ZnTe (F-43m) with P on 3.12% of the Te sites (5.6×10²⁰ cm⁻³), periodic array of neutral dopants, at the undoped r2SCAN+rVV10 lattice, site symmetry -43m by DFT (r2SCAN) (remark: not checked against measurements) => ⟨dNN⟩ around P 2.321 Å, displacement of the P atom from its ideal lattice site 0.00 Å, average first-shell distance around the replaced atom in the undoped lattice 2.633 Å
β-Si3N4(0001) slab terminated by 6.0 NH2 and 6.0 NH per square nanometer of surface, I atom (in I3Si; bonded to Si; one of 3 alike) of the adsorbed product of the step N-H* + SiI4 → N-SiI3* + HI, θ = 0.67 nm⁻² by HSE06 ΔSCF on r2SCAN+rVV10 geometries (remark: not checked against measurements; the product may have lower forms) => I 3d5/2 core-electron binding energy shift (ΔCEBE) relative to I bound to Si in an isolated SiI4 molecule -1.92 eV
the gas-phase ligand exchange ReF6 + AlCl3 → ReClF5 + AlCl2F by ωB97M-V//ωB97X-D3(BJ) (remark: not checked against measurements; strong spin-orbit coupling is left out) => doublet-path TS enthalpy at 298 K, elementary step 1 of 2, from separated reactants -7.9 kJ/mol
orthorhombic antimony triselenide, W_i center by DD-RSH-CAM (remark: a lower state may be missing; a charge may not be stable; a further charge may be stable; this method missed its lab check) => highest thermodynamically stable charge state 6 e, lower limit of the stable charge states -4 e
PtAl [P213], freestanding (100) thin film (t = 3.9 nm), 32 atomic planes, Al/Pt-terminated top and bottom, each cut 0.92 Å above the next Al/Pt plane, 300 K, J ∥ higher-σ in-plane <100> axis by DFT (r2SCAN) (remark: not checked against measurements) => ballistic Landauer conductance per width 8.67 G₀/nm, area-specific ballistic conductance G_bal/A 0.172 ×10¹⁵ S/m², specific ballistic conductance (G/A) divided by its bulk value 0.851, electrical conductivity normalized to the bulk value for the same constant relaxation time 0.778
a-InZnO (In:Zn = 1:5), O atom (of a hydroxyl; neighbours Zn at 2.04 Å (which has 4 O), Zn at 2.06 Å (4 O), In at 2.47 Å (6 O); H at 0.989 Å; 0.99 Å from the defect) at interstitial H (charge +1; as a hydroxyl; nearest metals Zn at 2.4 Å, Zn at 2.4 Å, Zn at 2.5 Å, In at 2.7 Å and Zn at 2.7 Å), smeared by 1 eV, energy axis anchored to the peak position measured for ZnO by r2SCAN with a full core hole (remark: not checked against measurements; a learned potential made the glass) => O K-edge σ_abs at peak 1 of 3 0.96 Mb, O K-edge XAS intensity at the top of peak 2 of 3 (as a cross section) 1.38 Mb, photoabsorption cross-section σ at the 3rd of 3 O K-edge peaks 0.40 Mb
gaseous Pt(OH)(hfac), name: (hexafluoroacetylacetonato)(hydroxo)platinum by binary-encounter-Bethe (BEB) theory on G0W0 levels//ωB97X-D3(BJ) (remark: not checked against measurements) => peak total electron-impact ionisation cross-section 26.5 Å², electron energy at which the ionization cross section peaks 99 eV
zinc-blende boron arsenide, Fe_i center, 1 × 10^20 defects per cm^3, each with charge +1 and 3 unpaired electrons, no phonon scattering by free carriers by PBEsol (partly with r2SCAN force constants) + T-matrix and Boltzmann transport (remark: the same calculation in r2SCAN missed its lab check on dopants that give free carriers; leaves out scattering by the defect's spin or reorientation; rough, as its electronic state depends on the k-points; sensitive to a small gap between the defect's levels) => κL (300 K, boundary MFP 20 nm) 16.6 W/m-K, κL (300 K, boundary MFP 100 nm) 38.4 W/m-K, κL (300 K, boundary MFP 1000 nm) 69.8 W/m-K
β-Ga2O3(010) surface without terminating groups, etch step PF3(g) → F (on 2 Ga) + PF2 (on 1 Ga and 1 O), with the surface's Ga-O parted (PF3 breaking its P-F bond), in-plane cell area of 1.37 nm² by HSE06-D3(BJ)//r2SCAN+rVV10 (remark: not checked against measurements; the surface is metastable, as it has a lower form) => ΔE_rxn from isolated reactants to product -3.00 eV
α-cristobalite SiO2(101) with 2.4 OSiMe3 and 2.4 OH per nm², band of the symmetric C-H stretch of CH3 bonded to Si (5 modes per cell) at the reacting site after the step O-H* + SiMe3(NMe2) → O-SiMe3* + HNMe2, 1.6 nm² cell by r2SCAN+rVV10 (remark: such values missed their lab check in r2SCAN+rVV10; one of several forms of this termination; the product may have lower forms) => min. harmonic freq. in the band 3008 1/cm, harmonic wavenumber of the highest mode in the band 3028 1/cm, ω_harm for an E-field along the surface normal 3022 1/cm, band position (harmonic, electric vector parallel to the surface) 3017 1/cm
hydroxylated α-Al2O3(0001), with 15.3 bridging OH per nm², C atom (in a molecule with no bond to the surface; bonded to 3 H and C; one of 6 alike) of intact adsorbed W(NtBu)2(NMe2)2, coverage 0.73 per nm² by PBEsol ΔSCF on r2SCAN+rVV10 geometries (remark: not checked against measurements) => core-level C 1s binding-energy shift (relative to C bonded to 3 H and C in gaseous W(NtBu)2(NMe2)2) -0.80 eV
hydroxyl-covered anatase TiO2(001) with a terminal OH density of 4.7 × 10¹⁴ cm⁻², C atom (in C6H15O3Ti; bonded to 3 H and C; one of 4 alike) of the adsorbed product of the step O-Ti(OiPr)3* + H2O → O-Ti(OH)(OiPr)2* + iPrOH (earlier: Ti(OiPr)4 binds at O-H and loses OiPr as iPrOH), θ = 0.78 nm⁻² by PBEsol ΔSCF on r2SCAN+rVV10 geometries (remark: not checked against measurements; the real surface's full reconstruction is left out; the product may have lower forms) => core-level C 1s binding-energy shift (relative to C bonded to 3 H and C in gaseous Ti(OiPr)4) -0.21 eV